| crystal | symmetry | experiment | functional | result |
|---|---|---|---|---|
| K₄NaMg₃F₁₂ | Im3̄m, no. 229 | - | r2SCAN meta-GGA | field gradient's asymmetry (Mg) 0.00; quadrupole coupling size (Mg) 10.2 MHz; highest NQR line (Mg) 3.06 MHz |
| HfZr₂Al | P4/mmm, no. 123 | - | r2SCAN meta-GGA | plasma frequency 3.71 eV; rms Fermi velocity 3.90 ×10⁵ m/s; resistivity times mean free path 14.3 ×10⁻¹⁶ Ω m²; lowest plasma frequency 3.46 eV; highest plasma frequency 3.83 eV; resistivity times mean free path along best axis 13.5 ×10⁻¹⁶ Ω m² |
| C₁₄H₁₂BrClN₂O₄ | P2₁, no. 4 | - | r²SCAN+rVV10 | mean Bader basin volume (C) 9.0 Å³; mean Bader basin volume (H) 6.2 Å³; mean Bader basin volume (O) 15.1 Å³; mean Bader basin volume (N) 14.0 Å³; mean Bader basin volume (Br) 36.3 Å³; mean Bader basin volume (Cl) 32.0 Å³ |
| Sc₃Ni₈Pt | R3m, no. 160 | - | r2SCAN meta-GGA | electrons per atom (filled shells, Sc 3d) 1.9; band centre from the Fermi level (filled shells, Sc 3d) -2.40 eV; electrons per atom (filled shells, Ni 3d) 8.9; band centre from the Fermi level (filled shells, Ni 3d) -1.95 eV; electrons per atom (filled shells, Pt 5d) 9.1; band centre from the Fermi level (filled shells, Pt 5d) -3.21 eV |
| Rb3Mn2Cl7 | I4/mmm | ordered moment = 4.2 μB (Sr3Ti2O7 type, for Mn, along c, grown from the melt, neutron diffraction) | r²SCAN+U+rVV10 | largest spin moment within a sphere 4.44 μB |
| Sc3PdGe3 | C2/m | - | r2SCAN meta-GGA | interband ε2 (3 eV) 13; interband ε2 (5 eV) 10 |
| La₂Mg₄CoRh | Amm2, no. 38 | - | r2SCAN meta-GGA | plasma frequency 2.90 eV; rms Fermi velocity 3.56 ×10⁵ m/s; resistivity times mean free path 22.6 ×10⁻¹⁶ Ω m²; lowest plasma frequency 2.36 eV; highest plasma frequency 3.60 eV; resistivity times mean free path along best axis 15.7 ×10⁻¹⁶ Ω m² |
| LiTi₈O₁₆ | P1, no. 1 | - | r²SCAN+U | mean Bader charge (Li) 0.88 e; mean Bader charge (Ti) 2.36 e; mean Bader charge (O) -1.24 e |